According to DFT-r2SCAN, the antifluorite Rh2P (111) surface (terminated by Rh over P) has a directionally averaged tensile surface stress of 3.1 N/m. According to DFT-r2SCAN, a dilute Mn impurity in BaIr2Al9 in P6/mmm, no. 191 (remark: it replaces Ir; with a chemical potential of -3.04 eV for the replaced atom) has a solution energy relative to the elemental solute of -0.47 eV. According to r²SCAN+rVV10, GdHBrCl in P-3m1 has a net magnetic moment μ of 0.00 μB per atom. At the r²SCAN with HSE06 band edges level, Vac(Cd) in Mg2CdO3 in P-3m1, no. 164 shows an ε(-/2-) − Ev of 1.27 eV and an Ec − ε(-/2-) of 2.37 eV. According to r²SCAN+rVV10, PaCCl in C2/m, no. 12 has a repeat distance per layer in the bulk of 9.21 Å and a distance of closest approach between atoms of different layers of 3.60 Å. At the r²SCAN+rVV10 with HSE06 band edges level, samarium incorporated on the magnesium sublattice in NiAs-type magnesium telluride in P6_3/mmc, No. 194 (remark: 4f levels left out) shows an ε(+/0) − Ev of 1.50 eV and an Ec − ε(+/0) of 0.01 eV. At the DFT-HSE06 level, Ti on Al's site in AlN in F-43m (remark: further charges may be stable) shows an ε(+/0) − Ev of 3.71 eV and an Ec − ε(+/0) of 0.85 eV. According to DFT-r2SCAN, the (310) surface of Sr2LaCu2GaO7 in Ima2 (ending in Cu over Sr and, on the other side, ending in Cu over Ga) has a mean E_surf of 1.19 J/m2 and a half the trace of the mean surface stress tensor (tensile positive) of -0.1 N/m. At the DFT-r2SCAN level, the (001) surface of Ta3W in P4/mmm (ending in TaW over 2 Ta and, on the other side, ending in 2 Ta over TaW) shows a mean E_surf of 3.18 J/m2 and a half the trace of the mean surface stress tensor (tensile positive) of 0.8 N/m. At the DFT-r2SCAN level, the delta-Ni2Al3 (01-11) surface in P-3m1, no. 164 (terminated by Al over Ni) shows a directionally averaged tensile surface stress of 1.0 N/m. At the DFT-r2SCAN level, Ca2La2Pd15 in R-3m, no. 166 shows a volume of 18.0 Å³ per atom. According to r²SCAN with HSE06 band edges, C on P's site in MgCuP in Pnma (in the growth that favours it most) has a formation energy at the VBM for charge state 0 of 3.15 eV and a formation energy at the VBM for charge state -1 of 3.17 eV.